Calculated properties

* Σ43 (335)[1-10] symmetric tilt grain boundary in fcc Cu: GGA-PBEsol (remark: the same calculation in r2SCAN missed its lab check; may depend on the cell's size) grain boundary energy 0.719 J/m²
* symmetric [1-210] tilt GB on the (50-51) plane in hcp Ru: RPBE (remark: the same calculation in r2SCAN missed its lab check) grain boundary energy 1.533 J/m²
* (212) twin plane in monoclinic HfO2: r²SCAN (remark: not checked against measurements) grain boundary energy 1.548 J/m², excess volume per area 0.44 Å
* Σ41 (540)[001] symmetric tilt grain boundary in CsCl-type RhAl: RPBE (remark: not checked against measurements; a lower structure may exist) grain boundary energy 1.137 J/m²
* asymmetric 46.8° grain boundary (1 -12 8)/(14 -3 2) (Σ19) in bcc Mo: r²SCAN (remark: not checked against measurements) grain boundary energy 2.3 J/m²
* the Σ67 (972)[-111] symmetric tilt grain boundary in fcc Al: RPBE (remark: the same calculation in r2SCAN missed its lab check) grain boundary energy 0.466 J/m²
* the Σ5 (430)/(100)[001] asymmetric tilt grain boundary in fcc Ag: r²SCAN (remark: this method missed its lab check) grain boundary energy 0.549 J/m², excess volume per area 0.38 Å
* symmetric [1-100] tilt GB on the (11-27) plane in hcp Hf: RPBE (remark: the same calculation in r2SCAN missed its lab check; may depend on the cell's size) grain boundary energy 0.897 J/m²
* Σ59 (553)[1-10] symmetric tilt grain boundary in diamond-cubic Si: r²SCAN (remark: not checked against measurements; may depend on the cell's size) grain boundary energy 0.441 J/m², excess volume per area 0.17 Å
* Σ57 (227)[1-10] symmetric tilt grain boundary in fcc Rh: r²SCAN (remark: this method missed its lab check; may include another fault beside the boundary) grain boundary energy 1.181 J/m², excess volume per area 0.20 Å
* Σ41 (540)[001] symmetric tilt grain boundary in rock-salt TiN: RPBE (remark: not checked against measurements; a lower structure may exist) grain boundary energy 1.540 J/m²
* Σ21 (4-21)[11-2] symmetric tilt grain boundary in bcc W: r²SCAN (remark: this method missed its lab check) grain boundary energy 2.844 J/m², excess volume per area 0.33 Å
* the Σ9 (11 11 -1)/(-1-11)[1-10] asymmetric tilt grain boundary in fcc Ir: r²SCAN (remark: this method missed its lab check) grain boundary energy 1.5 J/m², excess volume per area 0.32 Å
* symmetric [1-100] tilt GB on the (11-23) plane in hcp Re: RPBE (remark: the same calculation in r2SCAN missed its lab check) grain boundary energy 1.427 J/m²
* Σ39 (752)[-111] symmetric tilt grain boundary in CsCl-type RuAl: r²SCAN (remark: not checked against measurements) grain boundary energy 1.676 J/m², excess volume per area 0.28 Å
* asymmetric 43.1° grain boundary (3 -15 5)/(13 -9 3) (Σ37) in fluorite CoSi2: r²SCAN (remark: not checked against measurements) grain boundary energy 1.24 J/m²
* Σ9 (114)[1-10] symmetric tilt grain boundary in rock-salt TaC: GGA-PBEsol (remark: not checked against measurements) grain boundary energy 2.144 J/m²
* the asymmetric 30° grain boundary (-1 -5 7)/(1 -7 5) in C54 TiSi2, with a the shortest axis and c the longest: r²SCAN (remark: not checked against measurements) grain boundary energy 1.39 J/m²
* asymmetric 48.9° grain boundary (1 -4 0)/(-10 -2 7) (Σ51) in bcc Nb: RPBE (remark: not checked against measurements; may depend on the cell's size) grain boundary energy 1.19 J/m²
* Σ9 (114)[1-10] symmetric tilt grain boundary in L12 Al3Sc: RPBE (remark: not checked against measurements) grain boundary energy 0.731 J/m²
* (22-47) twin boundary in WC-type TaN: GGA-PBEsol (remark: not checked against measurements; a lower structure may exist) grain boundary energy 3.190 J/m²
* the asymmetric 70.5° tilt grain boundary about [110], (0 0 1)/(-2 2 1) in CsCl-type NiAl: GGA-PBEsol (remark: not checked against measurements) grain boundary energy 0.59 J/m²
* the Σ17 (530)[001] symmetric tilt grain boundary in bcc Ta: r²SCAN (remark: this method missed its lab check) grain boundary energy 1.417 J/m², excess volume per area 0.20 Å
* the Σ57 (445)[1-10] symmetric tilt grain boundary in CsCl-type IrAl: r²SCAN (remark: not checked against measurements) grain boundary energy 1.677 J/m², excess volume per area 0.50 Å
* Σ7 (21-30)[0001] symmetric tilt grain boundary in AlB2-type TiB2: r²SCAN (remark: not checked against measurements) grain boundary energy 2.799 J/m², excess volume per area 0.09 Å
* (109)[010] symmetrical tilt grain boundary in C11b MoSi2: GGA-PBEsol (remark: not checked against measurements) grain boundary energy 1.966 J/m²
* β-Ga2O3 twin boundary with twin plane (100): GGA-PBEsol (remark: not checked against measurements) grain boundary energy 0.009 J/m²
* the (10-14) twin boundary in WC-type MoP: RPBE (remark: not checked against measurements; a lower structure may exist) grain boundary energy 1.460 J/m²
* asymmetric 83° (1 0 -1)/(-3 3 -2) interface in a bicrystal of C11b WSi2: r²SCAN (remark: not checked against measurements) grain boundary energy 1.83 J/m²